Simulation summary

Q: What does r²SCAN give for Y3WO6(BO3) in P63, #173 (at T = 600 K)?
A: The cubic forces at classical thermal displacements percent of harmonic is 20, the four phonon percent of heat carrying phonons scattering is 11 and the tunnelling percent of conductivity is 43.

Q: What does r²SCAN give for Mg3Nb2O8 in Cmce (at 300 K)?
A: The cubic forces at classical thermal displacements percent of harmonic is 15, the four phonon percent of heat carrying phonons scattering is 3 and the tunnelling percent of conductivity is 6.